AuCdAlTe3 (space group Cm) by HSE06 (remark: doubtful) -> hole effective mass (harmonic mean over directions) 0.185 m0
KCuC2 (space group P4/mmm) by LDA -> hole effective mass (harmonic mean over directions) 1.109 m0
SnZn4Se5 (space group I-4m2) by MS2 -> hole effective mass (harmonic mean over directions) 0.893 m0
Rb2KAu3Bi2 (space group R-3m), +3% [0001]/[11-20] shear strain by PBEsol -> hole effective mass (harmonic mean over directions) 0.344 m0, E_strain 0.699 meV/atom, stress in shear 0.229 GPa
InS (space group Pnnm) by r2SCAN -> hole effective mass (harmonic mean over directions) 0.554 m0
Li2CdSiS2Se2 (space group C2) by LDA -> hole effective mass (harmonic mean over directions) 1.288 m0
Ba3SnHf2O9 (space group P4/mmm), at p = 1.5 GPa by mBJ -> hole effective mass (harmonic mean over directions) 1.957 m0
SrInAlS4 (space group P4/nbm), lattice parameters set to SrGaAlS4 values by r²SCAN+D3(BJ)-ATM -> hole effective mass (harmonic mean over directions) 1.280 m0
GaSbO4 (space group Pnc2) by r2SCAN (remark: doubtful) -> hole effective mass (harmonic mean over directions) 1.733 m0
C6FI2N3O6 (space group C2) by HSE06+D3(BJ) (remark: doubtful) -> hole effective mass (harmonic mean over directions) 5.561 m0
ordered Cs0.25Rb0.25K0.5SrBi (space group I4mm), (001) in-plane biaxial strain of -1.6% by PBEsol (remark: doubtful) -> hole effective mass (harmonic mean over directions) 0.876 m0
Pb4HgS5 (space group I4) by LAK -> hole effective mass (harmonic mean over directions) 0.475 m0
Bi2InS4I (space group C2/m) by HLE17 (remark: doubtful) -> hole effective mass (harmonic mean over directions) 0.914 m0
SrCdGeSe4 (space group Ama2) by LDA -> hole effective mass (harmonic mean over directions) 0.665 m0
C6H12N2PdS4 (space group P-1), (100) in-plane biaxial strain of -2% by r²SCAN+D3(BJ) -> hole effective mass (harmonic mean over directions) 2.474 m0, E_strain 0.547 meV/atom, mean in-plane stress σ∥ (positive = tensile) -0.388 GPa
C5H3I2N (space group Fmm2), +0.75% uniaxial deformation along [100] by rVV10 -> hole effective mass (harmonic mean over directions) 0.956 m0, E_strain 0.048 meV/atom, stress along the uniaxial loading direction (positive for tension) 0.128 GPa
Sc3GaSe3S3 (space group R3) by MS0 -> hole effective mass (harmonic mean over directions) 0.570 m0
Cu2ZrTe3 (space group Imm2) by PBEsol (remark: doubtful: the gap is so narrow that the bands may be inverted) -> hole effective mass (harmonic mean over directions) 0.402 m0
AuInGeSe2S2 (space group C2), -0.8% uniaxial deformation along [100] by mTASK (remark: doubtful) -> hole effective mass (harmonic mean over directions) 1.549 m0
Ruddlesden-Popper Sr2TiO4 (space group I4/mmm), +1.5% biaxial strain in the (001) plane, other dimensions held by PBEsol -> hole effective mass (harmonic mean over directions) 1.480 m0, E_strain 5.488 meV/atom, mean in-plane stress σ∥ (positive = tensile) 4.503 GPa
CuS2O7 (space group P-1) by LDA+U (remark: doubtful) -> hole effective mass (harmonic mean over directions) 2.623 m0
CsK2AsO4 (space group I-42m), +1% uniaxial deformation along [110] by PBEsol (remark: doubtful) -> hole effective mass (harmonic mean over directions) 3.252 m0
Zn2SeO (space group P-4m2) by MVS (remark: doubtful) -> hole effective mass (harmonic mean over directions) 0.698 m0
Ca3SrTa2O9 (space group P-3m1) by r2SCAN (remark: doubtful) -> hole effective mass (harmonic mean over directions) 1.790 m0